Computed values

Crystal, Case, Method, Remark, "Removal energy (at the easiest site found, with any ligands taken from the surface) [eV]"
previously adsorbate-free (110) face of rutile-structure GeO₂ loaded with 1.9 HBr per square nanometer, "removal of one surface atom as H2O(g), 1.07 nm² slab cell", r2SCAN+rVV10, not checked against measurements; an upper bound; sensitive to the slab's thickness, 4.41